When BaZn(SO4)2 (P-3) is calculated with DFT (r2SCAN), the dNN(S–O) is 1.48 Å, the dNN(Zn–O) is 2.07 Å and the dNN(Ba–O) is 2.91 Å.